Simulation summary

r²SCAN+rVV10 predicts that the 8-formula-unit SrZrO3 perovskite supercell with 6 Ba substituted for Sr (one quasi-random realization, no residual stress) (remark: not checked against measurements) has a total energy minus the combined energy of 0.25 SrZrO3 and 0.75 BaZrO3, each in the perovskite structure of 47.5 meV per formula unit.